According to LDA on r²SCAN+rVV10 geometries, a freestanding HfO2 membrane with (001) faces and 6 cation layers, derived from the polar oIII polymorph (Pca2_1) (polar axis c, 1×2 cell, with 2 × (OH⁻ added on the positive face and H⁺ added on the negative face), doped with 2 Sm for Hf and 1 O vacancy per 52 Å² cell, dopants in the outermost cation layer at the polarization's negative face) (remark: the same calculation in r2SCAN+rVV10 missed its lab check; the doped film is only metastable with the dopants in the middle) has a segregation energy from the film's middle (negative if favorable) of -0.366 eV per Sm.